Compound, Symmetry, System, Functional, Result
Lu2IrAu, "P4/mmm, tetragonal", -, r2SCAN+rVV10, average volume per atom 19.8 Å³ per atom
LuBe13, Fm-3c, -, "r2SCAN, from the optical spectrum", free-carrier plasma energy 4.27 eV
Li2BaMg2Ge2, R-3m, -, r2SCAN meta-GGA, E_f -0.51 eV per atom
NaLi2Br3, "P-3m1, trigonal", -, Slack's formula on r2SCAN's elastic constants, phonon thermal conductivity at T = 300 K (Slack model) 3.0 W m⁻¹ K⁻¹
Cs2CaSnF6, "Fm-3m, cubic", -, r2SCAN meta-GGA, E_f -3.15 eV per atom
SrCu, "Cmcm, orthorhombic", -, r2SCAN meta-GGA, E_f -0.03 eV per atom
Cu2MoTe4, "I-42m, tetragonal", -, r2SCAN meta-GGA, net magnetic moment μ 0.00 μB/atom
SrPtAs2, Cmcm, -, HSE06 hybrid DFT, calculated energy band gap 0.00 eV
Li3PO2S2, P21, -, r2SCAN+rVV10, net magnetic moment μ 0.00 μB/atom
Ni3SbH, "Pm-3m, cubic", -, r2SCAN meta-GGA, ρ 9.45 g/cc; E_hull (compound itself excluded from the hull) 26 meV/atom; E_coh 3.85 eV per atom; DOS at E_F 0.60 per eV per atom
RbBaP, "Pnma, orthorhombic", temperature: 300, "Boltzmann equation in PET-MAD, on a structure that the potential relaxed and DFT didn't", MLIP-BTE fraction of phonon thermal conductivity arising from intermode tunneling at 300 K 12 %; 4ph share of the total scattering rate of heat-carrying phonons at 300 K (phonon BTE with an ML potential) 16 %; thermal-conductivity-weighted median phonon mean free path at 300 K from the BTE with a machine-learning interatomic potential 9.3 nm
CaIr2P2, I4/mmm, -, r2SCAN meta-GGA, E_f -0.85 eV per atom
NaAuAs2I8, C2, -, HSE06 hybrid DFT, calculated minimum vertical gap between the valence and conduction bands 2.31 eV
Yb2BeSi2O7, "P-421m, tetragonal", -, r2SCAN meta-GGA, average volume per atom 11.6 Å³ per atom
ZnBeBr4, "I222, orthorhombic", -, r2SCAN+rVV10, mean effective mass m* of the heavier charge carrier 1.86 m_0; ratio of the larger to the smaller of the average electron and hole effective masses 4.14
SmH3, "I4/mmm, tetragonal", "temperature: 600, doping: 20", a constant relaxation time in r2SCAN with spin-orbit coupling, CRTA Seebeck coefficient α at an n-type carrier density of 10²⁰ cm⁻³ and 600 K -191 μV/K; thermopower at 600 K for hole doping of 10²⁰ cm⁻³ within the constant scattering time approximation 144 μV/K
Sr3Al2Si4, P-3m1, -, linear response in PBEsol, electron-phonon interaction constant λ 0.63
Nb2Te3, "C2/m, monoclinic", -, r2SCAN+rVV10, hyperbolic window width ΔE 0.00 eV; chroma C* 1; L* 72; colour coordinate a* 1; colour coordinate b* 1; minimum plasma energy over polarizations 1.31 eV
Pt2ZnGa, "P4/mmm, tetragonal", -, isotropic Eliashberg theory in r2SCAN, isotropic Eliashberg T_c (r2SCAN) 0.4 K
NbBeGa2, I4/mmm, -, r2SCAN meta-GGA, ρ 7.06 g/cc; E_hull (compound itself excluded from the hull) 127 meV/atom; E_coh 4.19 eV per atom; DOS at E_F 0.27 per eV per atom
LuAlGeO5, "Pbam, orthorhombic", -, an optimally tuned hybrid with spin-orbit coupling, calculated energy band gap 7.24 eV
Na2BiCuCl6, "R3, rhombohedral", -, r2SCAN meta-GGA, ρ 3.37 g/cc; E_hull (compound itself excluded from the hull) 17 meV/atom; E_coh 3.02 eV per atom
Li3Al4, "P-4m2, tetragonal", -, r2SCAN meta-GGA, ρ 1.74 g/cc; E_hull (compound itself excluded from the hull) 49 meV/atom; E_coh 2.85 eV per atom; DOS at E_F 0.22 per eV per atom
Al2TeO6, "P-31m, trigonal", -, HSE06 hybrid DFT, net magnetic moment μ 0.00 μB/atom